Simulation summary

CH4 adsorbed on Ru(0001), with a quarter layer of O in hcp hollows (2×2), coverage 0.99 per nm², intact | r2SCAN+rVV10 | net charge of the adsorbed species by Bader partitioning 0.03 e | ΔΦ -0.37 eV
Ti(NMe2)4 adsorbed on θ-TaN(0001), with a full layer of NH in the places of the next N, molecularly adsorbed at 1.12 per nm² | r2SCAN+rVV10 (remark: an idealized termination) | net charge of the adsorbed species by Bader partitioning 0.00 e | ΔΦ -0.04 eV
AlMe3 adsorbed on α-cristobalite SiO2(101) with 4.9 NH2 per nm², molecularly adsorbed at 0.61 per nm² | r2SCAN+rVV10 (remark: the surface is metastable, as it has a lower form) | net charge of the adsorbed species by Bader partitioning -0.01 e | adsorption-induced vacuum level shift 0.98 eV
Mo(CH2CHCH2)Cp(CO)2 adsorbed on Mo(110) precovered with 4.6 O per nm², 1.75 nm² cell | rev-vdW-DF2 | net charge of the adsorbed species by Bader analysis -2.60 e | Δφ on adsorption -0.78 eV | ω_max of the adsorbate (harmonic) 3158 cm-1
SiH2(ads) on Rh(211) | rev-vdW-DF2 (remark: some starts fell apart, so it may be short-lived) | net charge of the adsorbed species by Bader analysis 0.47 e | ΔWF on adsorption, 1.07 nm² per adsorbate -0.08 eV | ω_max of the adsorbate (harmonic) 1465 cm-1
EtSH adsorbed on Si(100)-(2×1), with one F on each dimer atom, molecularly adsorbed at 0.85 per nm² | r2SCAN+rVV10 | net charge of the adsorbed species by Bader partitioning 0.10 e | adsorption-induced vacuum level shift -0.76 eV
atomic N adsorbed on fluorinated monoclinic HfO2(001), with 7.6 bridging F per nm², coverage of 0.95 × 10¹⁴ cm⁻² | r2SCAN+rVV10 (remark: one of several forms of this termination; the surface is metastable, as it has a lower form; a bond of the surface opens) | net charge of the adsorbed species by Bader partitioning -0.58 e | adsorption-induced vacuum level shift 0.25 eV | absolute value of the Hirshfeld magnetic moment on the adsorbate 0.46 μB
octafluorocyclobutane adsorbed on hydroxylated wurtzite ZnO(10-10), with 3.0 terminal OH, 3.0 bridging OH and 3.0 H2O per nm², molecularly adsorbed at 0.75 per nm² | r2SCAN+rVV10 | net charge of the adsorbed species by Bader partitioning -0.04 e | adsorption-induced vacuum level shift -0.02 eV
WO(C2H4)Cl3(ads) on W(110) | rev-vdW-DF2 (remark: a bond is so stretched that an adsorbate may be little more than its pieces; some starts fell apart, so it may be short-lived) | net charge of the adsorbed species by Bader analysis -2.41 e | ΔWF on adsorption, 1.14 nm² per adsorbate -0.11 eV | ω_max of the adsorbate (harmonic) 2983 cm-1
EtNH2 adsorbed on Ir(111), with a quarter layer of O in fcc hollows (2×2), molecularly adsorbed at 0.98 per nm² | r2SCAN+rVV10 | net charge of the adsorbed species by Bader partitioning 0.27 e | ΔΦ -1.18 eV
Si2(ads) on RhAl(110) with Al/Rh termination | rev-vdW-DF2 (remark: an adsorbate's atoms are at most weakly bonded to each other) | net charge of the adsorbed species by Bader analysis 0.09 e | ΔWF on adsorption, 1.01 nm² per adsorbate -0.11 eV | ω_max of the adsorbate (harmonic) 301 cm-1
atomic H adsorbed on hydroxylated monoclinic ZrO2(-111), with 2.3 terminal OH, 2.3 bridging OH and 2.3 H2O per nm², coverage 0.75 per nm² | r2SCAN+rVV10 | net charge of the adsorbed species by Bader partitioning 0.58 e | adsorption-induced vacuum level shift -0.11 eV | absolute value of the Hirshfeld magnetic moment on the adsorbate 0.04 μB
SiHF adsorption on Si-terminated MnP-type RhSi(011), axes ordered b < a < c | rev-vdW-DF2 | net charge of the adsorbed species by Bader analysis 0.45 e | ΔWF on adsorption, 1.58 nm² per adsorbate 0.09 eV | ω_max of the adsorbate (harmonic) 2068 cm-1
CH4 on bare C54-phase TiSi2(001), molecularly adsorbed at 0.64 per nm² | r2SCAN+rVV10 (remark: the thin slab distorts; the surface is metastable, as it has a lower form) | net charge of the adsorbed species by Bader partitioning -0.04 e | ΔΦ -0.21 eV